Calculated properties

With PBEsol, we obtain for orthorhombic iron diselenide (ε_biax = +2% in the (010) plane) (remark: without LO-TO splitting) a maximum zone-center phonon frequency (no LO-TO splitting) of 312 1/cm.
Calculations on PdGeS4 (P2/m) with vdW-DF-C09 (remark: without LO-TO splitting) yield a maximum zone-center phonon frequency (no LO-TO splitting) of 351 1/cm.
With PET-OMat-S (machine-learned potential), we obtain for AlGa2Y2N5 (R-3m) (remark: without LO-TO splitting) a maximum zone-center phonon frequency (no LO-TO splitting) of 648 1/cm.
With rVV10, we obtain for CaClI (C2/m) (remark: without LO-TO splitting) a maximum zone-center phonon frequency (no LO-TO splitting) of 237 1/cm.
Calculations on Sn4S7O (P1) with r2SCAN (remark: without LO-TO splitting) yield a maximum zone-center phonon frequency (no LO-TO splitting) of 731 1/cm.
With PBEsol, we obtain for Ge3Si3C2 (Pmm2) (at 3 GPa) (remark: without LO-TO splitting) a maximum zone-center phonon frequency (no LO-TO splitting) of 629 1/cm.
Calculations on Mg2AgInSe4 (I-42m) (-1.5% biaxial strain in the (100) plane) with HSE06 (remark: without LO-TO splitting) yield a maximum zone-center phonon frequency (no LO-TO splitting) of 283 1/cm.
With MACE-MPA-0 (machine-learned potential), we obtain for SrPbSn2O6 (Imm2) (remark: without LO-TO splitting) a maximum zone-center phonon frequency (no LO-TO splitting) of 654 1/cm.
With MACE-MPA-0 (machine-learned potential), we obtain for Zr4C2SSe (P-6m2) (remark: without LO-TO splitting) a maximum zone-center phonon frequency (no LO-TO splitting) of 463 1/cm.
With PBEsol, we obtain for Ta5Ru3 (P4/mmm) (remark: without LO-TO splitting) a maximum zone-center phonon frequency (no LO-TO splitting) of 195 1/cm.
Calculations on Sc6SiGeC2 (Fm-3m) (ε_biax = -0.8% in the (001) plane) with r2SCAN (remark: without LO-TO splitting) yield a maximum zone-center phonon frequency (no LO-TO splitting) of 604 1/cm.
With r2SCAN, we obtain for LiAgGa2Te4 (I-4) (+2.4% uniaxial strain along [110]) (remark: without LO-TO splitting) a maximum zone-center phonon frequency (no LO-TO splitting) of 307 1/cm.